Calculated properties

With a mean-field microkinetic model on optB88-vdW//rev-vdW-DF2 (worse than guessing on published processes), we obtain for CoSi2 thermal ALD with alternating Co(CH2CHCH2)(CO)3 and SiH2I2 pulses, Co(CH2CHCH2)(CO)3 first, on Si-terminated CoSi2(111) (doses: 10 Pa for 2 s then 100 Pa for 10 s, with 5 s purges) (remark: this model missed its lab check; growth from the precursor alone may be false; the model has no sink for the precursor's carbon, so any that stays limits growth; no growth of CoSi2, with solid C favoured; that may be false, as this functional puts deposition too far uphill) a net Si deposition per ALD cycle at 200 °C of 0.13 atoms/nm².